When the (0001) surface of Tb2Cd7 (P-3m1) is calculated with RPBE (remark: relaxed again to a volume 8% larger than its try's), the adsorption energy of atomic hydrogen at the GGA-RPBE level is 0.15 eV and the adsorption energy of OH calculated with the RPBE functional is -0.16 eV.
When the (110) surface of LaAu11Zn (C2/m) (slab: large) is calculated with RPBE, the adsorption energy of atomic hydrogen at the GGA-RPBE level is -0.04 eV, the adsorption energy of atomic chlorine at the GGA-RPBE level is -1.31 eV and the hydrogen adsorption energy minus chlorine adsorption energy calculated with the RPBE functional is 1.26 eV.
When a η-Ti3NiAl2N(111) slab is calculated with RPBE, the adsorption energy of atomic hydrogen at the GGA-RPBE level is -1.051 eV.
We ran RPBE on the (001) surface of ZrTa2N (P4/nmm) and found that its adsorption energy of atomic hydrogen at the GGA-RPBE level is 0.29 eV, its adsorption energy of atomic nitrogen at the GGA-RPBE level is 0.94 eV and its hydrogen adsorption energy minus nitrogen adsorption energy calculated with the RPBE functional is -0.656 eV.